When C<sub>18</sub>H<sub>10</sub>CrO<sub>5</sub> (space group P-1) is calculated with r²SCAN+rVV10, the hole eff. mass (14° from [1−1−1]) is 35 m0.
We ran DFT (r2SCAN) on intermetallic Pt<sub>2</sub>NiAl (space group P4/mmm) and found that its bulk modulus B is 229 GPa.
When rubidium tin telluride (Rb<sub>2</sub>SnTe<sub>3</sub>) (space group P-1) is calculated with r²SCAN+rVV10, the EFG V<sub>zz</sub> (Sn) is 10.6 ×10²¹ V/m² and the η of the EFG at Sn is 0.91.
When lanthanum nickel tin antimonide (La<sub>2</sub>Ni<sub>4</sub>SnSb<sub>3</sub>) (space group P-4m2) is calculated with DFT (r2SCAN), the n(Sb 5p) per atom summed over filled states is 3.6 and the centre of gravity of the occupied Sb 5p states with respect to the Fermi energy is -3.70 eV.
We ran DFT (r2SCAN) on LiPtF6 (space group R-3) and found that its B/G ratio is 1.27, its longitudinal wave velocity is 3.01 km/s, its transverse elastic wave velocity v<sub>t</sub> is 1.87 km/s, its mean sound velocity v<sub>m</sub> is 2.06 km/s, its θ<sub>D</sub> is 268 K and its κ<sub>min</sub> is 0.72 W/(m·K).
When In<sub>2</sub>SnTeO<sub>8</sub> (space group Cmmm) is calculated with DFT (r2SCAN), the EFG V<sub>zz</sub> (Te) is 4.67 ×10²¹ V/m² and the η of the EFG at Te is 0.28.
When intermetallic BaIrBi<sub>3</sub> (space group Pmn2<sub>1</sub>) is calculated with r²SCAN+rVV10, the reflectance (λ = 450 nm) is 49 %, the reflectance (λ = 550 nm) is 48 %, the reflectance (λ = 633 nm) is 49 % and the reflectance (λ = 650 nm) is 49 %.
We ran r²SCAN+rVV10 on C<sub>12</sub>H<sub>10</sub>Cl<sub>2</sub>N<sub>2</sub>S<sub>2</sub> (space group P2<sub>1</sub>/c) and found that its electron effective mass at 2° from the normal to the bc plane is 2.0 m0, its electron effective mass along [010] is 2.6 m0 and its effective mass m<sub>n</sub>* for electrons 2° away from the c axis is 18 m0.
We ran r²SCAN+rVV10 shifted to the HSE06 gap on cesium rubidium selenide (CsRbSe<sub>5</sub>) (space group Cm) and found that its refractive index (589 nm, nearly ⊥ bc plane) is 2.96, its RI at 589 nm (along b) is 4.15 and its 589 nm refractive index for polarization 7° off the c-axis is 4.19.
When lutetium platinum germanide (LuPtGe) (space group Pnma) is calculated with DFT (r2SCAN), the volume-specific absorption cross-section σ<sub>abs</sub>/V of a small sphere in H₂O (400–700 nm) is 16 μm²/μm³ and the volume-specific absorption cross-section σ<sub>abs</sub>/V of a small sphere in H₂O (700–1350 nm) is 7.6 μm²/μm³.
When K<sub>2</sub>FeGeTe<sub>4</sub> (space group I-42m) is calculated with r²SCAN+rVV10, the hole effective mass m<sub>h</sub>* in the (001) plane is 14 m0 and the c-axis hole effective mass is 0.38 m0.
When scandium hafnium niobium nitride (Sc<sub>4</sub>Hf<sub>3</sub>NbN<sub>8</sub>) (space group R-3m) is calculated with DFT (r2SCAN), the n(Sc 3d) per atom summed over filled states is 1.5, the centre of gravity of the occupied Sc 3d states with respect to the Fermi energy is -4.17 eV, the n(Hf 5d) per atom summed over filled states is 2.2, the centre of gravity of the occupied Hf 5d states with respect to the Fermi energy is -4.84 eV, the n(Nb 4d) per atom summed over filled states is 3.4 and the centre of gravity of the occupied Nb 4d states with respect to the Fermi energy is -3.82 eV.
When intermetallic Hf<sub>3</sub>Ru<sub>4</sub>Sn (space group Pmmm) is calculated with DFT (r2SCAN), the minimum hafnium–ruthenium bond distance d<sub>min</sub> is 2.77 Å and the minimum ruthenium–tin bond distance d<sub>min</sub> is 2.78 Å.
We ran DFT (r2SCAN) on NaGaTeSe (space group Cc) and found that its E<sub>g</sub> (r2SCAN, no SOC) is 2.24 eV.
We ran DFT (r2SCAN) on FePdAgAu (space group P4mm) and found that its real part of the relative permittivity at 633 nm is -7.8 and its imaginary part of the dielectric constant at a wavelength of 633 nm is 18.
When C<sub>18</sub>H<sub>24</sub>O<sub>2</sub> (space group P-1) is calculated with r²SCAN+rVV10, the theoretical band gap is 2.95 eV.